Calculated properties

Al3BAs4 (space group P-43m)
functional: r2SCAN meta-GGA
energy of mixing from BAs and AlAs in the F-43m structure: 144.4 meV/atom

vanadium disilicide (space group P3112), substitutional Bi on the Si site, 1 in 18
functional: DFT-LDA
density of states within about 0.4 eV of the Fermi level: 0.480 states/eV per atom

Ge1 Si6 Sn5 (space group P31m)
functional: PET-OMat-S (machine-learned potential)
longitudinal speed of sound in a polycrystal: 4.924 km/s
transverse speed of sound in a polycrystal: 2.929 km/s
elastic Debye temperature: 322.5 K

Bi3 Sb1 Te6 (space group Cm), neutral interstitial Te, 30-atom cell, from the pure elements
functional: PET-MAD-S 1.6+D3(BJ) (machine-learned potential)
formation energy: 1.51 eV

beta-HgS (space group F-43m), (110) surface, 10.4 Å film
functional: DFT (PBEsol)
electron affinity: 5.01 eV

(100) Ge1 Si5 surface (space group Imm2), 5.8 Å film, hydrogen-capped
functional: HSEsol
computed smallest direct gap: 2.143 eV

Ir3 Ni1 (space group Pm-3m)
functional: DFT (PBE)
remark: doubtful: it includes the strain energy of another functional's geometry
formation energy: 0.11 eV/atom

ordered Sc0.75In0.25N (space group Pmmm), substitutional C on the N site (site 3 of 5), 1 in 16
functional: SCAN
remark: doubtful: the moment doesn't fit the electron count, so bands are partly filled on this k-mesh
net spin moment of the cell: 0.750 μB
largest spin moment on one atom: 0.199 μB

(010) hafnium silicate surface (space group Cmmm), 9.8 Å film
functional: r²SCAN+D3(BJ)-ATM
surface energy: 1.78 J/m2

In1 N3 Sc1 Y1 (space group I4mm)
functional: SevenNet-0 (machine-learned potential)
remark: without LO-TO splitting
highest zone-center phonon: 522 cm-1

ordered TiGe0.5Si1.5 (space group C2)
functional: DFT (PBEsol)
density of states within about 0.4 eV of the Fermi level: 0.353 states/eV per atom

(0001) Cd3 Sc1 surface (space group P63/mmc), 7.4 Å film
functional: DFT (PBEsol)
remark: doubtful: it includes the strain energy of another functional's geometry
surface energy: 1.00 J/m2